compound, case, method, remark, isotropic part of the ¹³⁹La hyperfine tensor [MHz], axial component T of the ¹³⁹La A-tensor (A∥ = a_iso + 2T) [MHz]
hexagonal La2O3, "N(O), charge 0, spin 1/2, on the O site with 6 La at a mean 2.73 Å, about D3d symmetry, nucleus: La with 6 O at 2.35 to 2.73 Å and 1 N at 2.76 Å, 2.76 Å from the atom with the most spin, mean of 6 alike", hybrid DFT (HSE06), the isotropic part lacks core polarization, 4.44, 9.59